Simulation summary

At the vdW-DF-cx level, Cu<sub>5</sub>Co<sub>6</sub>Ga (Cmmm) shows a net spin moment of 0.76 μB/atom.
At the HSE06+D3 level, Ga<sub>4</sub>TeS<sub>3</sub> (Pm) shows a calculated E<sub>g</sub> (direct) of 2.029 eV and a direction-averaged hole mass m<sub>h</sub> (harmonic mean) of 0.499 m_e.